Computed values

diamond (carbon), V_C–Mg_C pair, -2 charge state, S = 1, nearly D3d
functional: r²SCAN on HSE06 geometries
remark: such values missed their lab check; not corrected for spin contamination
zero-field splitting D (spin-spin part only): 872 MHz
size of the zero-field splitting E (spin-spin part only): 0.00 MHz

Al0.25Ga0.75N grown pseudomorphically on GaN(0001), N atom (bonded to 1 Al at 1.89 Å and 3 Ga at 1.95 to 1.96 Å; 3.3 Å from the defect's centre; 4.1 Å into the Al0.25Ga0.75N from the interface at the N face (000-1) of GaN) at an N vacancy (charge 0; spin moment 1 μB; 4.1 Å into the Al0.25Ga0.75N from the interface at the N face (000-1) of GaN) in a stack
functional: PBEsol ΔSCF on HSE06 geometries
remark: atoms' shifts narrowly missed their lab check; one small model of the interface; the alloy is an ordered stand-in; includes this model's interface dipole
initial-state part of the N 1s shift (relative to the mean line inside the GaN without the defect): -0.20 eV
final-state (screening) part of the N 1s shift (relative to the mean line inside the GaN without the defect): -0.04 eV

trigonal Al3Cu2 in P-3m1, no. 164, suspended 0.99 nm diameter [10-10]-oriented nanowire, 38 atoms per unit cell, composition Al22Cu16
functional: r2SCAN meta-GGA
remark: magnetic here, unlike the bulk, perhaps spuriously
mean change in bond length on relaxing from the ideal cut: -0.8 %
largest distance between nuclei across the wire: 9.4 Å

monoclinic gallia, Zr_Ga–Li_Ga pair, charge +1, spin 1, on the Ga site with 4 O at a mean 1.84 Å and the Ga site with 6 O at a mean 2.00 Å, about C1 symmetry, nucleus: Li with 4 O at 1.82 to 1.95 Å, part of the defect, 1.95 Å from the atom with the most spin
functional: r²SCAN on HSE06 geometries
isotropic ⁷Li hyperfine coupling a: -3.39 MHz
axial ⁷Li hyperfine coupling b (A∥ = a + 2b): -1.41 MHz
quadrupole coupling eQVzz/h of ⁷Li: 0.13 MHz
net spin on the atom (in its Voronoi cell): -0.007 electrons

reaction Hf(NH3)Cp2Cl2* → Hf(NH2)Cp2Cl2* + H* on Hf/N-terminated HfN(100)
functional: harmonic transition-state theory on rev-vdW-DF2
remark: this method missed its lab check on barriers; the barrier may be far too high, as the path may not begin at the reactant's lowest pose; only an estimate, as no saddle converged
log10 of the forward rate constant in s⁻¹ (200 °C): 8.4
log10 of the forward rate constant in s⁻¹ (300 °C): 9.2
log10 of the forward rate constant in s⁻¹ (400 °C): 9.7

atomic P adsorbed on stepped Ru(10-15), 1.0 P atoms per nm², energetically preferred site
functional: rev-vdW-DF2
remark: this method missed its lab check on pure metals
adsorption energy (P taken from gaseous PH3 minus 3/2 H2, negative if exothermic): -3.01 eV

amorphous Ga-Zn mixed oxide with a molar Ga-to-Zn ratio of 1:5, O atom (bonded to 1 Ga and 3 Zn; 3.58 Å from the defect) at an O vacancy holding two H (charge +2; as one H on metal and a hydroxyl; the missing O was bonded to 2 Ga and 1 Zn; nearest metals Ga at 1.7 Å, Zn at 2.0 Å, Ga at 2.9 Å, Zn at 3.0 Å and Ga at 3.3 Å)
functional: r2SCAN meta-GGA
remark: not checked against measurements; a learned potential made the glass; without the cell's charged background, about 0.2 eV higher per unit of positive charge; with the core hole its sign may differ
initial-state O 1s binding-energy shift (relative to its element's mean in the defect-free film): 0.33 eV
initial-state O 1s binding-energy shift (relative to the same atom without the defect): 0.10 eV

CH2CH* → C2H2* + H* on Al/Cu-terminated η2-CuAl(001) (axes b < c < a)
functional: r²SCAN+rVV10//rev-vdW-DF2
remark: the same calculation in rev-vdW-DF2 missed its lab check
activation barrier from the adsorbed reactant: 1.08 eV

dissociation of adsorbed SiCl4 into adsorbed SiCl3 and adsorbed Cl on Ni-terminated δ-Ni2Si(100), axes ordered b < a < c, at a CH2CHCH2 precoverage of 2.9 nm⁻², slab area 1.05 × 10⁻¹⁴ cm² per cell
functional: r²SCAN+rVV10//rev-vdW-DF2
remark: the same calculation in rev-vdW-DF2 missed its lab check on clean surfaces' barriers; the layer rearranges into a higher form than its reference, and a lower one may exist
activation barrier from the adsorbed reactant: 0.92 eV
energy of the transition state relative to the gas-phase reactant: 0.41 eV

amorphous phase of In-Ga-Zn-O with 10:1:1 cation stoichiometry, O atom (bonded to 3 In at 2.02 to 2.11 Å), no defects, quench #5
functional: r2SCAN meta-GGA
remark: such values missed their lab check; a learned potential made the glass
quadrupole coupling C_Q of ¹⁷O: 5.03 MHz
field-gradient asymmetry η: 0.09

hexagonal gallium(III) nitride in P63mc, no. 186, N recoil, wurtzite phase, primary knock-on atom with 4 Ga nearest neighbors, 192-atom simulation cell, T = 0 K, initial velocity ~3° from antiparallel to the vector to one of them, 68° from the vector to a nearest neighbor and 107° from the c-axis, aimed 1.4 Å wide of the N atom 4.3 Å ahead, one 17.2 eV recoil event
functional: r2SCAN meta-GGA
remark: not checked against measurements
potential energy over the perfect crystal's (at the trajectory's highest frame): 13.93 eV

cubic aluminum antimonide in F-43m, no. 216, Sb recoil, PKA bonded to 4 Al, 144-atom supercell, T = 0 K, recoil about 3° off [100] and 52° from the direction to a bonded neighbor, impact parameter 2.0 Å with the Al atom 4.7 Å ahead
functional: r²SCAN molecular dynamics
remark: not checked against measurements
energy stored in the relaxed damage (after a recoil of 13.1 eV): 7.42 eV
energy stored in the relaxed damage (after a recoil of 14.3 eV): 7.16 eV

a free-standing (100) film of 6 cation layers cut from polar orthorhombic (Pca21) Hf0.5Zr0.5O2, polar axis c, Hf and Zr in alternate planes, with 3 H2O taken up on each face per 26 Å² cell
functional: HSE06 on r²SCAN+rVV10 geometries
remark: the same calculation in r2SCAN+rVV10 missed its lab check; the bare film is only metastable
energy change from the bare film (per H2O taken up, negative if favorable): -0.936 eV

Si0.5Ge0.5(100) passivated with OH on the Si end and H on the Ge end of every dimer, switching sides from one dimer to the next in the row, W atom (in F5W; bonded to 5 F, and to O of the surface) of the adsorbed product of the step O-H* + WF6 → O-WF5* + HF, surface coverage 0.82 nm⁻²
functional: r²SCAN ΔSCF on r²SCAN+rVV10 geometries
remark: not checked against measurements; one random arrangement of the alloy; the product may have lower forms; less sure for a transition metal in a compound
initial-state part of the W 4f7/2 shift (relative to W bonded to 6 F in gaseous WF6): -1.69 eV

Si3N4 on the polar faces of Al0.25Ga0.75N, N atom (bonded to 3 Si at 1.65 to 2.01 Å; 1.6 Å from the defect's centre; 3.7 Å into the amorphous Si3N4 from the interface at the N face (000-1) of Al0.25Ga0.75N) at an N vacancy (charge +1; 2.3 Å into the amorphous Si3N4 from the interface at the N face (000-1) of Al0.25Ga0.75N) in a stack
functional: HSE06 ΔSCF
remark: atoms' shifts narrowly missed their lab check; one small model of the interface; includes a wider rearrangement of the stack; a bond of the stack has broken; a lower structure may be missing; includes this model's interface dipole
core-level N 1s binding-energy shift (relative to the mean line inside the Al0.25Ga0.75N without the defect): -0.06 eV

gas-phase HfH2Cl2···BH3 adduct formed prior to ligand exchange to HfH3Cl and BH2Cl, spin singlet
functional: r²SCAN-D4//ωB97X-D3(BJ)
remark: not checked against measurements
enthalpy at 298 K relative to the separated reactants: -242.2 kJ/mol

hydrogen-terminated germanium (111) with one hydrogen atom on every surface atom, band of the symmetric C-H stretch of CH3 bonded to N (6 modes per cell) at the reacting site after the step Ge-H* + Hf(NMe2)4 → Ge-Hf(NMe2)3* + HNMe2, computational cell 1.2 nm² in area
functional: DFT (PBEsol)
remark: the product may have lower forms
mean length of the stretching bonds: 1.111 Å

Ge on Ru's site in amorphous Ru50Zr50, mean over sites
functional: r2SCAN meta-GGA
remark: not checked against measurements; a learned potential made the glass
substitution energy (against bulk Ge and bulk Ru): -0.85 eV

zircon-type ZrSiO4, V_O–Al_Si pair, charge 0, spin 1/2, about Cs symmetry, nucleus: Zr with 7 O at 2.07 to 2.25 Å, 3.69 Å from the atom with the most spin
functional: DD-PBE0 on HSE06 geometries
remark: the isotropic part lacks core polarization
axial ⁹¹Zr hyperfine coupling b (A∥ = a + 2b): -9.76 MHz

amorphous In-Ga mixed oxide with a molar In-to-Ga ratio of 1:2, O atom (bonded to 2 In and 1 Ga; 3.27 Å from the defect) at an O vacancy (charge 0; the missing O was bonded to 1 In and 2 Ga; nearest metals Ga at 1.2 Å, In at 2.2 Å, Ga at 2.6 Å, Ga at 2.8 Å and Ga at 3.5 Å)
functional: r2SCAN meta-GGA
remark: not checked against measurements; a learned potential made the glass; with the core hole its sign may differ
initial-state O 1s binding-energy shift (relative to its element's mean in the defect-free film): -0.36 eV
initial-state O 1s binding-energy shift (relative to the same atom without the defect): 0.12 eV

monoclinic zirconium oxide in P21/c, no. 14, Si_Zr–C_O pair, q = -2, 4-coordinate O site, point group C1
functional: r2SCAN meta-GGA
remark: the structure may be metastable in r2SCAN
mean distance from Si to 3 O neighbours (for the defect's Si): 1.682 Å
bond length C-Si (at the defect): 1.817 Å
net spin moment: 0 μB

α-cristobalite SiO2(101) surface with 4.9 single silanol groups per nm², band of the bend of CH bonded to two C and Ir (mixed with the skeletal bend at CH bonded to two C and Ir; the 2nd highest in wavenumber of 5 such; one mode per cell) at the reacting site after the step O-H* + Ir(MeCp)(chd) → O-Ir(chd)* + MeCpH (chd = 1,3-cyclohexadiene), computational cell 1.6 nm² in area
functional: r²SCAN+rVV10
remark: the product may have lower forms
share of the named motion in the band: 54 %

4H-silicon carbide, point defect Mo_Si, 4H polytype, charge 0, spin 1, on the quasi-cubic site of Si, about C3v symmetry, nucleus: Mo with 4 C at 2.02 to 2.07 Å, part of the defect and with the most spin
functional: DD-PBE0 on HSE06 geometries
remark: not checked against measurements
quadrupole coupling eQVzz/h of ⁹⁵Mo: -0.89 MHz

atomic Cl adsorbed on Si-terminated IrSi(011) (axes b < a < c) precovered with 19.1 Ir per nm², 1.57 nm² cell
functional: rev-vdW-DF2
remark: this method missed its lab check on clean surfaces
adsorption energy (negative if bound): -3.36 eV
change in adsorption energy from the clean surface (positive if weaker): 0.28 eV